Computed values

- CuFe2TaO6 (space group R3): r2SCAN enthalpy of formation -1.9 eV per atom